Simulation summary

Within r²SCAN+rVV10, the reaction Si-N + HCl → Si-Cl + H-N of one molecule with one Si-N bond in amorphous-phase Si2N2O (in the absence of the molecule, at one typical unreacted 1.7 Å bond, where the Si to be attacked has 4 N ligands and the leaving N binds 3 Si at 111° and 116° to that bond) (remark: a learned potential made the glass) is found to have a net charge on the attacked Si by Bader partitioning of 3.12 e and a Bader charge on the leaving N atom of -2.32 e.
Within LAK on r²SCAN geometries, a Zn atom (neighbours O at 1.96, 1.97, 2.00 and 2.07 Å; nearest metal Zn at 2.67 Å; 2.36 Å from the defect) at interstitial H (charge +1; as a hydroxyl; nearest metals Zn at 2.4 Å, Zn at 2.4 Å, Zn at 2.5 Å, Zn at 2.5 Å and Zn at 2.7 Å) in a-Ga-Zn-O (cation ratio Ga:Zn = 1:5) (remark: such values missed their lab check; a learned potential made the glass) is found to have a ⁶⁷Zn NQCC (C_Q) of -12.6 MHz and a η (EFG) of 0.86.
A surface O atom (bonded to H and In, and to In of the adsorbate; 0.7 Å above the adsorbate-free surface's top heavy atom) beside the adsorbed product of the step O-H* + InMe3 → O-InMe2* + CH4 on hydroxylated cubic bixbyite In2O3(111) (3.4 bridging OH/nm²) (adsorbed at a surface density of 0.56 × 10¹⁴ per cm²) was studied in r²SCAN ΔSCF on r²SCAN+rVV10 geometries (remark: its lab check passed, but had no case like this; the product may have lower forms), where its BE(O 1s) relative to E_vac of the surface prior to adsorption (single-line experimental calibration) equals 535.68 eV, its ΔEB(O 1s) relative to the substrate line equals 1.81 eV, its initial-state contribution to the substrate-referenced oxygen 1s binding-energy shift equals 0.54 eV and its ΔBE_final(O 1s) vs. substrate peak equals 1.27 eV.
A surface Al atom (bonded to 3 N, and to O of the adsorbate; level with the adsorbate-free surface's top heavy atom; Al-N 1.78 to 1.92 Å, Al-adsorbate O 1.82 Å) beside intact adsorbed W(CO)6 on clean AlN(10-10) surface (adsorbed at a surface density of 1.08 × 10¹⁴ per cm²) was studied in HSE06 ΔSCF on r²SCAN+rVV10 geometries (remark: its lab check passed, but had no case like this; its calibration, in a metal, may not carry over; at best metastable, as a reacted form is lower; a bond of the surface opens), where its BE(Al 2p3/2) relative to E_vac of the surface prior to adsorption (single-line experimental calibration) equals 77.48 eV.
Within r²SCAN on HSE06 geometries, the F–vacancy complex (F_i–V_Ge) in Ge (at the measured lattice, charge -1, spin 1, about Cs symmetry, nucleus: Ge with 4 Ge at 2.45 Å, 2.45 Å from the atom with the most spin, mean of 2 alike) (remark: the ground state is unsure; probably depends on the cell's size; the isotropic part lacks core polarization) is found to have an isotropic ⁷³Ge hyperfine constant of -5.87 MHz and a ⁷³Ge dipolar hyperfine constant T (A∥ = a_iso + 2T) of -1.09 MHz.
Within HSE06 on r²SCAN geometries, a Ga atom (bonded to 4 O; 3.30 Å from the defect) at an O vacancy holding one H (charge +1; as H on metal; the missing O was bonded to 1 In and 2 Ga; nearest metals Ga at 1.9 Å, In at 2.3 Å, Ga at 2.5 Å, Ga at 2.8 Å and Ga at 3.5 Å) in amorphous In-Ga oxide (In:Ga = 1:2) (remark: such values missed their lab check; a learned potential made the glass) is found to have a quadrupole interaction constant C_Q of the ⁷¹Ga nucleus of 28.4 MHz.
gaseous Cr(CO)4(PMe3)⁻ (doublet, anion of: tetracarbonyl(trimethylphosphine)chromium) was studied in ωB97X-D3(BJ), where its Cr partial atomic charge (Hirshfeld) equals 0.09 e, its lowest carbonyl ligand Hirshfeld charge q(CO) equals -0.32 e, its maximum Hirshfeld partial charge among the CO ligands equals -0.25 e, its trimethylphosphine ligand Hirshfeld charge equals 0.06 e, its Hirshfeld spin density on Cr equals 0.39 and its lowest Hirshfeld spin population among the carbonyl ligands equals -0.03.
Within HSE06 ΔSCF on r²SCAN+rVV10 geometries, a surface Hf atom (bonded to 6 O; 0.8 Å below the adsorbate-free surface's top heavy atom) beside intact adsorbed SiMe2(NMe2)2 on bare m-HfO2(001) surface (adsorbed at a surface density of 0.95 × 10¹⁴ per cm²) (remark: its lab check passed, but had no case like this; the surface is metastable, as it has a lower form; its calibration, in a metal, may not carry over; a bond of the surface opens; less sure for a transition metal in a compound) is found to have a BE(Hf 4f7/2) relative to E_vac of the surface prior to adsorption (single-line experimental calibration) of 21.85 eV.
In-site Co in InAs (q = -1, S = 3/2, without phonon–carrier scattering, n_def = 1×10²⁰ cm⁻³) was studied in HSE06 (partly with r²SCAN force constants) + T-matrix and Boltzmann transport (remark: the same calculation in r2SCAN missed its lab check on dopants that give free carriers; the defect's scattering is probably a little low; leaves out scattering by the defect's spin or reorientation), where its drop in κ_lat at T = 300 K equals 21 % and its defect contribution to the thermal resistivity at 300 K equals 9.7 m K/kW.
Within HSE06-D3(BJ)//r²SCAN+rVV10, the reaction O-ZnEt* + H2O → O-Zn(OH)* + C2H6 (co-reactant's ligand exchange; following O-H* + ZnEt2 → O-ZnEt* + C2H6; the grafted Zn is bonded to one O and two OH of the surface) on hydroxylated α-Al2O3(0001), with 15.3 bridging OH per nm² (1.37 nm² cell) (remark: the reference surface relaxed to a lower form) is found to have a position of the reacted slab's lowest empty electronic state relative to E_vac after release of any product gas of -1.10 eV.
Within hybrid DFT (HSE06), amorphous Ga2O3 containing one interstitial N2 molecule (mean over sites beside voids) (remark: a learned potential made the glass; not checked against measurements; a lower hop is often missed; one hop doesn't show how mobile it is) is found to have a minimum Ea for one intersite jump of N2 (q = 0) of 2.92 eV.
Au on Ga's site in wurtzite GaN (P63mc) (charge 0, spin 1, about Cs symmetry, nucleus: Ga with 4 N at 1.93 to 1.95 Å, 3.34 Å from the atom with the most spin) was studied in hybrid DFT (HSE06) (remark: the ground state is unsure), where its ⁶⁹Ga nuclear quadrupole coupling eQV_zz/h equals 6.40 MHz, its quadrupole asymmetry parameter equals 0.17, its site spin magnetisation (Voronoi-cell integration) equals 0.001 electrons, its PAW-sphere s spin population of the atom equals -0.002 electrons, its integrated p spin density inside the atomic PAW sphere equals -0.002 electrons and its d-projected spin magnetization within the atom's PAW sphere equals 0.005 electrons.
Cl interstitial migration in GaSb (path: the lowest for long-range travel, charge -1) was studied in DFT (r2SCAN) (remark: a rival form or path lies close; not checked against measurements), where its lowest principal value of the migration dipole tensor, P_saddle − ⟨P_ground⟩ with the ground state averaged over its orientations (positive when it dilates the lattice) equals -10.0 eV, its ΔP2 (ΔP1 ≤ ΔP2 ≤ ΔP3), principal values of the saddle-point elastic dipole minus the orientation-averaged ground-state dipole, positive = expansive equals 5.0 eV and its largest principal value of the saddle-point elastic dipole tensor relative to the orientationally averaged ground-state dipole tensor (positive for lattice expansion) equals 5.0 eV.
a shorted capacitor of wurtzite Al0.67Sc0.33N (0001) between Pt(111) electrodes (8 cation planes thick, ordered alloy with zigzag chains of the rarer cation, fcc Pt strained to fit the film, abrupt single-domain model, with 1 N removed and 1 O added for each outermost cation at its top interface, polarized toward the top interface, planes counted from the interface that the polarization points away from) was studied in r²SCAN+rVV10 (remark: not checked against measurements), where its cation–anion polar displacement along the film normal in cation plane 7 equals 0.42 angstrom.
Within DFT (r2SCAN), a freestanding nanowire (growth direction [2-1-10], diameter 1.15 nm) of Ta2N (P-3m1) (longitudinal transport at 300 K, one 24-atom Ta16N8 unit per period, from projections onto atom-centered spheres) (remark: magnetic here, unlike the bulk, perhaps spuriously) is found to have a fraction of the ballistic conductance carried by undercoordinated atoms of 34.0 %.
a Ge dangling bond (backed by three Si) near the interface of SiO2 on relaxed Si0.75Ge0.25(001) (0.5 Å into the Si0.75Ge0.25 from interface 2, total charge 0, reaction: Ge• + HF → Ge-F + H) was studied in RPBE (remark: one path at one site in one model; not checked against measurements), where its forward activation energy equals 2.06 eV, its reverse activation energy equals 0.26 eV and its reaction energy ΔEr (EFS − EIS) equals 1.80 eV.
Within r²SCAN molecular dynamics, the recoil ejection of MoCl2 from the surface of pristine Mo(110) after an uptake of 7.2 Cl atoms nm⁻² (recoil of 9.827 eV along the outward normal given to the entire MoCl2 group with the ligands it shares with neighbours, 10 Mo–Mo and 4 Cl–Mo surface bonds, Mo 1.90 Å beneath the top atom, cell area 0.84 nm², 0 K, one trajectory) is found to have a potential energy gained by the system at time 16.03 fs of 1.47 eV, a potential energy gained by the system at time 32.97 fs of 3.30 eV, a potential energy gained by the system at time 54.46 fs of 4.64 eV, a potential energy gained by the system at time 79.67 fs of 6.04 eV, a potential energy gained by the system at time 105.93 fs of 6.95 eV and a potential energy gained by the system at time 146.12 fs of 7.81 eV.
Within DFT (r2SCAN), an H atom (of a hydroxyl; nearest O at 0.978 and 2.44 Å; its O has Ga at 1.94 Å (which has 4 O), In at 2.29 Å (5 O), In at 2.35 Å (6 O)) at interstitial H (charge +1; as a hydroxyl; nearest metals Ga at 2.4 Å, In at 2.6 Å, In at 2.7 Å, In at 3.4 Å and In at 3.6 Å) in a-In-Ga-O (cation ratio In:Ga = 3:1) (remark: such values missed their lab check, which had only other elements; a learned potential made the glass) is found to have a ²H C_Q of 0.266 MHz and a η (EFG) of 0.04.
the reaction Ir(C2H4)2(acac)* → Ir(C2H4)(acac)* + C2H4* on Ir(111) precovered with 5.0 C2H5 per nm² (1.61 nm² cell, acac: acetylacetonate) was studied in RPBE//rev-vdW-DF2 (remark: DFT didn't follow the whole path; the reactant is unbound in this method, so this means little), where its barrier height from the adsorbed reactant to the transition state equals 3.82 eV.
the gas-phase dissociation SiMe3(OAc) → SiMe2(OAc) + CH3 was studied in CCSD(T)//ωB97X-D3(BJ) (remark: not checked against measurements), where its dissociation energy at 0 K equals 3.92 eV.
gaseous Si(OMe)3(OEt) (name: ethoxytrimethoxysilane) was studied in G0W0@ωB97X-D3(BJ)//ωB97X-D3(BJ), where its negative of the energy of occupied level 13 relative to vacuum, counted from the highest, degenerate levels grouped equals 18.0 eV.
Interstitial P in Ge4Se3S (P-1) (an ordered alloy) was studied in r²SCAN+rVV10 with HSE06 band edges (remark: a lower state may be missing; such peaks were too low in GaN), where its vertical emission energy for radiative electron capture by the +2 state equals 1.02 eV.
An O atom (bonded to 1 Ga and 3 Zn; 3.99 Å from the defect) at an O vacancy with one H 2.6 Å away (charge -1; as H on metal; the missing O was bonded to 4 Zn; the metals nearest to the vacant site are Zn at 1.5 Å, Zn at 1.6 Å, Zn at 1.8 Å, Zn at 2.1 Å and Zn at 3.5 Å) in a-Ga-Zn-O (cation ratio Ga:Zn = 1:2) was studied in LAK on r²SCAN geometries (remark: such values missed their lab check; a learned potential made the glass; metals trap two of the electrons, and in HSE06 such forms are almost never as stable as charge +1), where its ¹⁷O quadrupolar coupling constant C_Q equals -2.24 MHz.
Within DFT (r2SCAN), a Zn atom (bonded to 5 O at 2.03 to 2.19 Å) in amorphous In-Ga-Zn oxide (In:Ga:Zn = 2:1:3) (defect-free, quenched sample 6) (remark: such values missed their lab check; a learned potential made the glass) is found to have a ⁶⁷Zn NQCC (C_Q) of 16.5 MHz and a η (EFG) of 0.65.